Calculated properties

Compound & Space group & Case & Theory & Result \\
\hline
VZrTaO$_6$ & P4$_2$nm & on the lattice of VRuTaO6 & PBEsol+DMFT & largest persistent d-electron local moment in the paramagnet 1.891 μ_B; maximum instantaneous local moment of a d shell 2.126 μ_B \\
IrRhPt10 & I4/mmm & - & PBEsol+DMFT & largest persistent d-electron local moment in the paramagnet 0.223 μ_B; maximum instantaneous local moment of a d shell 1.300 μ_B; m*/m$_{band}$ 1.032 \\
C54 titanium digermanide & - & -1.5% uniaxial strain along [001] & PBEsol+DMFT & largest persistent d-electron local moment in the paramagnet 0.080 μ_B; maximum instantaneous local moment of a d shell 1.636 μ_B; m*/m$_{band}$ 1.111 \\
NiNbP$_2$ & P6$_3$/mmc & - & PBEsol+DMFT & largest persistent d-electron local moment in the paramagnet 0.089 μ_B; maximum instantaneous local moment of a d shell 1.711 μ_B; m*/m$_{band}$ 1.114 \\
niobium monosulfide & P$\bar{6}$m2 & - & PBEsol+DMFT & largest persistent d-electron local moment in the paramagnet 0.109 μ_B; maximum instantaneous local moment of a d shell 1.718 μ_B; m*/m$_{band}$ 1.117 \\
Sc$_3$NiIn$_2$ & P4/mmm & - & PBEsol+DMFT & largest persistent d-electron local moment in the paramagnet 0.072 μ_B; maximum instantaneous local moment of a d shell 1.029 μ_B; m*/m$_{band}$ 1.048 \\
HfZrTiN$_3$ & P3m1 & - & PBEsol+DMFT & largest persistent d-electron local moment in the paramagnet 0.114 μ_B; maximum instantaneous local moment of a d shell 1.431 μ_B; m*/m$_{band}$ 1.104 \\
W$_2$Ni & I4/mcm & - & PBEsol+DMFT & largest persistent d-electron local moment in the paramagnet 0.106 μ_B; maximum instantaneous local moment of a d shell 1.095 μ_B; m*/m$_{band}$ 1.111 \\